HfO2/SiO2 on a (110)-oriented silicon substrate, Hf atom (bonded to 5 O at 1.97 to 2.16 Å; 2.1 Å from the defect's centre; 3.2 Å into the amorphous HfO2 from the SiO2/HfO2 interface nearest the channel's upper face) at an O vacancy (charge 0; 2.9 Å into the amorphous HfO2 from the SiO2/HfO2 interface nearest the channel's upper face) in a stack by HSE06 ΔSCF (remark: atoms' shifts narrowly missed their lab check; one small model of the interface; without the defect, a final state kept from drawing electrons into an empty level; a final state kept from drawing electrons into an empty level; the frozen core made Hf's shifts 21% too large in test molecules) → Hf 4f core-level shift relative to the same atom in the defect-free structure -0.54 eV
amorphous 3:1:1 indium-gallium-zinc oxide, Ga atom (neighbours O at 1.87, 1.87, 1.93, 1.93 and 2.09 Å; nearest metal Zn at 2.92 Å), defect-free, quenched sample 7 by HSE06 ΔSCF on r2SCAN geometries (remark: not checked against measurements; a learned potential made the glass) → Ga 2p core-level binding energy shift relative to the Ga average in the defect-free film -0.30 eV
monoclinic gallium sesquioxide, complex formed by nitrogen on the oxygen site and a hydrogen interstitial defect, on the O site with 3 Ga neighbours at a mean 1.91 Å, net spin 1 μB at charge +3 and 0 μB at charge +2, in a metastable form at charge +2 by HISS (remark: the pair isn't bound at some charges; such values missed their lab check) → relaxation energy in charge state +3, from the equilibrium geometry of charge state +2 2.03 eV, Huang–Rhys S of the final charge state +3 after a vertical transition at the geometry of charge state +2 63, 1D effective phonon energy ħΩ, charge +3, +3/+2 CCD 29 meV, relaxation energy in charge state +2, from the equilibrium geometry of charge state +3 1.57 eV, Huang–Rhys S of the final charge state +2 after a vertical transition at the geometry of charge state +3 54, 1D effective phonon energy ħΩ, charge +2, +3/+2 CCD 26 meV
amorphous In-Zn oxide (In:Zn = 1:2), O atom (bonded to 1 In and 3 Zn; 2.76 Å from the defect) at an O vacancy holding one H (charge +1; as H on metal; the missing O was bonded to 2 In and 2 Zn; nearest metals Zn at 1.9 Å, In at 2.1 Å, In at 2.2 Å, Zn at 2.7 Å and Zn at 3.4 Å) by LAK on r2SCAN geometries (remark: such values missed their lab check; a learned potential made the glass; includes a lasting rearrangement of the glass; the sign means little, as η is near 1) → C_Q (e²qQ/h) of ¹⁷O -1.43 MHz
N vacancy near the interface of SiO2 on Si3N4 (model 2), 6.3 Å into the amorphous Si3N4 from interface 2, at a site bonded to 3 Si by DFT-HSE06 (remark: one site in one model; the glass itself may hold the carrier; the defect moves or rebonds away from this site; not converged with the cell's size; this method missed its lab check) → E(-1/-3) − EV, with EV of amorphous Si3N4 4.09 eV, thermodynamic transition level (-1/-3), energy below the conduction band minimum of amorphous Si3N4 0.35 eV, E(-1/-3) − EV, with EV of amorphous SiO2 6.70 eV, thermodynamic transition level (-1/-3), energy below the conduction band minimum of amorphous SiO2 0.77 eV
added carbon atom in amorphous Ru72B28, in one cell, at the highest saddle of the easiest endless path, with nearby atoms Ru 1.87, Ru 1.91, Ru 1.96, Ru 2.22 Å away by DFT-r2SCAN (remark: a learned potential made the glass) → atoms-in-molecules (AIM) net charge on the C atom -0.63 e, estimated carbon partial volume v_C 9.1 Å³, largest shift in a host atom's position (one ruthenium atom) 0.79 angstrom
rearranged form of amorphous Si3N4 with NH2 and NH, recoil ejection of N from the surface, kick along the outward normal to the N atom, which has 3 N-Si bonds to the surface and lies 2.80 Å below the highest atom, 1.16 nm² cell at 0 K by r2SCAN+rVV10 on r2SCAN geometries (remark: not checked against measurements; a learned potential made the glass) → energy cost of removing a neutral nitrogen atom with all atomic positions fixed 9.83 eV
bare (001) surface of C54-TiSi2, surface Si atom (bonded to 2 Si and 3 Ti, and to S of the adsorbate; 0.1 Å below the adsorbate-free surface's top heavy atom) beside adsorbed atomic S, coverage 0.64 per nm² by r2SCAN on r2SCAN+rVV10 geometries (remark: the thin slab distorts; the surface is metastable, as it has a lower form) → ground-state Bader charge of Si 0.02 e, net Bader charge of the core-ionized silicon atom, core-hole charge included -0.70 e